DFT results

## dmap adsorbed on Al/Cu-terminated θ-CuAl2(101), dmap: 1-dimethylamino-2-propoxide
optB88-vdW//rev-vdW-DF2 results
remark: the same calculation in rev-vdW-DF2 missed its lab check
E_f (vs. CH4(g), H2O(g), NH3(g), H2(g)): 2.16 eV

## m-HfO2(-111) surface with mixed hydroxylation, 2.3 bridging and 2.3 terminal OH per nm², reaction O-H* + CoCp(CO)2 → O-Co(CO)2* + CpH (first ligand exchange), 1.31 nm² supercell
rev-vdW-DF2//r2SCAN+rVV10 results
remark: r2SCAN+rVV10 missed its lab check on barriers; a spin crossing wasn't calculated; the barrier may be largely the molecule's release from another site
maximum uphill energy along the full pathway through desorption, from any state to any later one: 1.64 eV

## Ti2CN (space group I41/amd), F trapped at a vacancy of N
RPBE on rescaled r2SCAN geometries results
remark: not checked against measurements; the lowest interstitial has a host atom off its site, which may take a high barrier to reach; in the undisturbed crystal it would dissolve less, bind to vacancies much more strongly and perhaps move faster
log10 of the vacancy-to-host-atom ratio at which half of the fluorine is trapped at 100 °C: -59.1
log10 of the vacancy-to-host-atom ratio at which half of the fluorine is trapped at 400 °C: -32.7
log10 of the vacancy-to-host-atom ratio at which half of the fluorine is trapped at 800 °C: -20.5

## uncovered (111) face of iridium, band of the C-H stretch of CH3 bonded to N (the lower in wavenumber of 2 such; 2 modes per cell) at the reacting site before the step SiMe3* → SiMe2* + Me* (earlier: SiMe3(NMe2) dissociates at its bond to NMe2), 1.0 nm² surface cell
rev-vdW-DF2 results
remark: such values missed their lab check in r2SCAN+rVV10
harmonic band position averaged over modes with intensities as weights: 2767 cm⁻¹